Calculated properties

optB88-vdW gives rhombohedral PdCo3GeSi3 in No. 146 an average volume per atom of 12.3 Å^3/atom.
hybrid DFT (HSE06) gives rhombohedral ordered RuSi0.75Ge0.25 in No. 146 (+2.4% uniaxial strain along [1-100]) an average volume per atom of 13.3 Å^3/atom.